{"formula": "orthorhombic ordered SnS₀.₆Se₀.₄", "sg": "Immm", "xc": "PBEsol", "remark": "without LO-TO splitting", "top optical phonon [cm-1]": 206}
{"formula": "Hf3TiRh4As4", "sg": "P-43m", "xc": "r2SCAN", "volume [Å³/atom]": 18.0}
{"formula": "Ti3RuAl3Sn2", "sg": "P-62m", "xc": "HSE06", "calculated band gap [eV]": 0.00}
{"formula": "orthorhombic Sr₄SbCl₅", "sg": "Immm", "xc": "r2SCANh", "calculated smallest direct gap [eV]": 2.149}
{"formula": "HfZr3Ag2", "sg": "P4mm", "xc": "PBEsol", "energy of formation [eV/atom]": -0.13}
{"formula": "tetragonal GaZnTaGe", "sg": "I4̄m2", "xc": "PBEsol+SOC", "density of states within about 0.2 eV of the Fermi level [states/eV per atom]": 0.407, "mean Fermi velocity [10⁵ m/s]": 4.192}
{"formula": "monoclinic La₄N₂S₃", "sg": "C2/c", "case": "+3% strain along the [010] axis, no transverse cell relaxation", "xc": "r2SCAN+D3(BJ)-ATM", "mean electronic relative permittivity": 6.217, "long-wavelength refractive index (mean over directions)": 2.493}
{"formula": "Ti2CuPdAl2", "sg": "C2/m", "xc": "PBEsol", "lowest optical phonon at the zone centre (negative if imaginary) [cm⁻¹]": 81.78}
{"formula": "tetragonal Au₂BaP₄", "sg": "I4/mmm", "xc": "AM05", "density of states within about 0.2 eV of the Fermi level [states/eV per atom]": 0.384}
{"formula": "monoclinic Al₃BN₂P₂", "sg": "Cm", "xc": "PET-OMat-S (machine-learned potential)", "energy of formation [eV/atom]": -0.71}
{"formula": "Ag2LiInBr2Cl4", "sg": "P1", "xc": "r2SCAN0", "calculated smallest direct gap [eV]": 4.096}
{"formula": "cubic IrMgSb", "sg": "F4̄3m", "xc": "r2SCAN", "calculated band gap [eV]": 0.00}
{"formula": "orthorhombic CdCa₂AsSb", "sg": "Cmc2₁", "xc": "r2SCAN+rVV10", "remark": "doubtful: it includes the strain energy of another functional's geometry", "energy of formation [eV/atom]": -1.02}
{"formula": "rhombohedral SnCoLa₂", "sg": "R3m", "xc": "PBEsol", "remark": "without LO-TO splitting", "top optical phonon [cm-1]": 191}
{"formula": "tetragonal ordered Ti₀.₅Zr₀.₅SnSb", "sg": "P4mm", "xc": "HSE06", "volume [Å³/atom]": 22.6}
{"formula": "monoclinic CuC₂N₂S₂", "sg": "C2/m", "xc": "LDA", "remark": "doubtful: it includes the strain energy of another functional's geometry", "energy of formation [eV/atom]": 0.26}